Calculated properties

formula; case; functional; remark; result
S substituting for one Mo atom in the first layer of the Mo(110) surface; S displaced from the lattice site after relaxation; r2SCAN+rVV10 on rescaled rev-vdW-DF2 geometries; the same calculation in rev-vdW-DF2 missed its lab check on pure metals; "S-for-Mo substitutional energy with μ(S) = E(H2S, gas) − E(H2, gas) and μ(Mo) = E(solid Mo) per atom -1.74 eV; seg. energy (ref. like site at depth 4.4 Å, negative favors this site) -3.09 eV"
substitutional Sn at the Al site 2.2 Å below the Al/Ir-terminated IrAl(110) surface; -; BEEF-vdW on rescaled rev-vdW-DF2 geometries; the same calculation in rev-vdW-DF2 missed its lab check on pure metals; "ΔE_sub for host + α-Sn(s) → Sn-substituted host + Al(s) 2.52 eV; seg. energy (ref. like site at depth 4.4 Å, negative favors this site) -0.37 eV"
single Pt-for-Mo substitution 1.5 Å under the terminating Si plane of Mo3Si(110); Pt displaced from the lattice site after relaxation; r2SCAN+rVV10 on rescaled rev-vdW-DF2 geometries; the same calculation in rev-vdW-DF2 missed its lab check on pure metals; "Pt-for-Mo substitution energy vs. solid platinum and molybdenum 0.29 eV; seg. energy (ref. like site at depth 4.1 Å, negative favors this site) -0.88 eV"
Ti in place of one Si atom in the top plane of the Si-terminated MnP-type RhSi(011) surface; axes b < a < c; r2SCAN+rVV10 on rescaled rev-vdW-DF2 geometries; the same calculation in rev-vdW-DF2 missed its lab check on pure metals; "Ti-for-Si substitution energy vs. solid titanium and silicon 0.68 eV; seg. energy (ref. like site at depth 4.2 Å, negative favors this site) -0.45 eV"
Zn_Ta substitutional defect in amorphous TaN; average over sites; RPBE on r2SCAN geometries; "not checked against measurements; a learned potential made the glass"; substitutional energy with respect to bulk zinc and bulk tantalum 1.76 eV
H in place of one Sc atom 0.2 Å below the Al/Sc-terminated Al3Sc(111) surface; H sits at the side of the vacancy, whose formation is included; rev-vdW-DF2; this method missed its lab check on pure metals; "substitution energy (H taken from gaseous ½ H2, Sc returned to solid Sc) 2.15 eV; seg. energy (ref. like site at depth 4.9 Å, negative favors this site) -0.70 eV"
single silicon atom substituted into the ruthenium lattice 4.4 Å beneath the (10-11) face; -; rev-vdW-DF2; this method missed its lab check on pure metals; Si-for-Ru substitution energy vs. solid silicon and ruthenium -0.35 eV
As in place of one Ti atom 4.6 Å below the Si/Ti-terminated C54-TiSi2(131) surface; axes a < b < c; RPBE on rescaled rev-vdW-DF2 geometries; the same calculation in rev-vdW-DF2 missed its lab check on pure metals; substitution energy E_sub with AsH3 gas minus 3/2 H2 as the As reservoir and solid Ti as the Ti reservoir 3.52 eV
C in place of one Si atom 2.5 Å below the Ni/Si-terminated NiSi(111) surface; axes b < a < c; BEEF-vdW on rescaled rev-vdW-DF2 geometries; "the same calculation in rev-vdW-DF2 missed its lab check on pure metals; metastable, as a structure with a displaced host atom lies lower"; "substitutional defect formation energy (μ_C from gaseous CH4 minus 2 H2, μ_Si from bulk solid Si) 4.21 eV; seg. energy (ref. like site at depth 4.9 Å, negative favors this site) -0.19 eV"
substitutional Al on one Si site 1.4 Å below the Si-terminated NiSi2(111) surface; -; r2SCAN+rVV10 on rescaled rev-vdW-DF2 geometries; the same calculation in rev-vdW-DF2 missed its lab check on pure metals; "Al-for-Si substitution energy vs. solid aluminum and silicon -0.51 eV; seg. energy (ref. like site at depth 4.6 Å, negative favors this site) 0.34 eV"
As_Ni in FM Ni(111) (site depth 4.0 Å); -; r2SCAN+rVV10 on rescaled rev-vdW-DF2 geometries; the same calculation in rev-vdW-DF2 missed its lab check on pure metals; As_Ni defect formation energy with chemical potentials from gas-phase AsH3 minus 3/2 H2 for As and the ferromagnetic elemental solid for Ni -1.08 eV
single Ga-for-Nb substitution 0.7 Å under the terminating Si plane of NbSi2(10-12); -; BEEF-vdW on rescaled rev-vdW-DF2 geometries; the same calculation in rev-vdW-DF2 missed its lab check on pure metals; "substitution energy E_sub with GaH3 gas minus 3/2 H2 as the Ga reservoir and solid Nb as the Nb reservoir 0.12 eV; seg. energy (ref. like site at depth 4.1 Å, negative favors this site) -2.48 eV"